PBEsol gives a neutral Se-on-P antisite in a sheet of ZnPSeS2 (30-atom cell) (remark: doubtful: the cell, or its vacuum, may be too small for this result) a work function of 5.08 eV.

PBEsol gives a (010) slab of LaPdAuSn2 (P21/m) (film thickness 6.9 Å) a work function of 4.14 eV.